Task: estimate the r²SCAN+rVV10 result for C10H16MgO14 (P2/m, no. 10).
Answer: calculated smallest valence-to-conduction band separation at the same k-point 3.03 eV

Q: What does HSE06 give for Rb2Li2NpSe4 (C2/m)?
A: The calculated smallest valence-to-conduction band separation at the same k-point is 2.33 eV.

Task: estimate the r²SCAN+U result for SrAmTiO4 (I4mm, no. 107).
Answer: calculated smallest valence-to-conduction band separation at the same k-point 0.20 eV and calculated SOC-corrected band gap 0.00 eV

Q: What does HSE06 give for Li4PbMnO6 (C2)?
A: The calculated smallest valence-to-conduction band separation at the same k-point is 4.10 eV and the calculated SOC-corrected band gap is 3.90 eV.

Q: What does HSE06 give for Rb3IrF6 (C2/m)?
A: The calculated smallest valence-to-conduction band separation at the same k-point is 4.71 eV, the calculated SOC-corrected band gap is 4.19 eV and the calculated lowest direct bandgap including spin-orbit interaction is 4.25 eV.

Q: What does GW (G0W0 from r²SCAN) give for double perovskite Ba2CoMoO6?
A: The calculated smallest valence-to-conduction band separation at the same k-point is 1.86 eV, the calculated SOC-corrected band gap is 1.66 eV, the QP renormalization factor Z_VBM is 0.60 and the CBM quasiparticle weight Z is 0.66.

Q: What does HSE06 give for Ba4Mn3HfO12 (R-3m, no. 166)?
A: The calculated smallest valence-to-conduction band separation at the same k-point is 3.92 eV and the calculated SOC-corrected band gap is 3.88 eV.

Task: estimate the HSE06 result for ScSeCl (Pmmn, no. 59).
Answer: calculated smallest valence-to-conduction band separation at the same k-point 2.37 eV and calculated SOC-corrected band gap 2.23 eV

Task: estimate the r²SCAN+rVV10 result for NaInGa2Br8 (P-3, no. 147).
Answer: calculated smallest valence-to-conduction band separation at the same k-point 4.28 eV

Q: What does HSE06 give for Rb2Ti(BO3)2 (R-3m, no. 166)?
A: The calculated smallest valence-to-conduction band separation at the same k-point is 3.59 eV and the calculated SOC-corrected band gap is 3.59 eV.

Q: What does HSE06 give for Yb(IO3)3 (P21/c, no. 14)?
A: The calculated smallest valence-to-conduction band separation at the same k-point is 4.37 eV.

Q: What does HSE06 give for CaPt4P6 (C2/c, no. 15)?
A: The calculated smallest valence-to-conduction band separation at the same k-point is 0.86 eV, the calculated SOC-corrected band gap is 0.72 eV and the calculated lowest direct bandgap including spin-orbit interaction is 0.89 eV.

Task: estimate the HSE06 result for Cu2FeSnS4 (I-42m).
Answer: calculated smallest valence-to-conduction band separation at the same k-point 1.52 eV and calculated SOC-corrected band gap 1.51 eV
When it is measured, the band gap is 1.3 eV.

Task: estimate the HSE06 result for Ba5CaTe6 (C2/m).
Answer: calculated smallest valence-to-conduction band separation at the same k-point 2.69 eV, calculated SOC-corrected band gap 1.98 eV and calculated lowest direct bandgap including spin-orbit interaction 2.47 eV

Q: What does HSE06 give for Ag3BrCl4 (Cc, no. 9)?
A: The calculated smallest valence-to-conduction band separation at the same k-point is 0.50 eV.

Q: What does HSE06 give for BaInGaF6 (P3m1)?
A: The calculated smallest valence-to-conduction band separation at the same k-point is 5.13 eV and the calculated SOC-corrected band gap is 4.80 eV.